In2Ga2Se3Te in P3m1, neutral V_Te, 32-atom cell by optB86b-vdW → theoretical maximum gap around the Fermi energy 0.350 eV, theoretical occupied-unoccupied gap 0.350 eV
Zn2PI in R3m, Ge_P, 1 in 7 by LDA (remark: doubtful) → total magnetization of the cell 0.284 μ_B, highest spin magnetic moment among all atomic sites 0.027 μ_B